Calculated properties

Ge2 K1 La1 O6 (Imm2) by BEEF-vdW -> E_form -2.07 eV atom⁻¹
Mg3 Pb1 Se1 Te3 (Pmm2) by PET-MAD-S 1.6 (machine-learned potential) -> E_form -0.93 eV atom⁻¹